We ran PBEsol on La2Co2BC3 [P1, #1] and found that its enthalpy of mixing ΔH_mix from the Cc end members LaCoC2 and LaCoB2 is -4.054 meV/atom.